| Crystal | Space group | Functional | Remark | Mixing energy relative to SrPdZn and SrAuZn in the Pnma structure [meV/atom] |
|---|---|---|---|---|
| Sr4PdAu3Zn4 | Pm, #6 | LDA | doubtful: it includes the strain energy of another functional's geometry | -0.608 |